Calculated properties

crystal; space group; case; theory; remark; result
wurtz-kesterite SnZnLi2Se4; -; Pb-on-Li substitution (site 1 of 2), 1 in every 8 substituted; GGA-PBEsol; doubtful; "net μ_spin per cell 0.287 Bohr magnetons; maximum atom-resolved spin moment 0.042 Bohr magnetons"
Zr2IrP; P21/m; -; LDA; -; theoretical energy band gap 0.00 eV
tetragonal ZnRu5Nb4; P4/mmm; -; GGA-PBEsol; -; enthalpy of formation -0.23 eV atom⁻¹
tetragonal Cu3Ag2 (101); P4/nmm; 11.3 Å slab; GGA-PBEsol; -; density of states N(E) averaged over approximately EF ± 0.2 eV 0.284 states/eV per atom